DFT results

r2SCAN meta-GGA gives Ag2AlLa (P6_3/mmc) an Al 3p PDOS per atom integrated over occupied states of 2.6 and an occupied Al 3p band center relative to the Fermi level of -2.21 eV.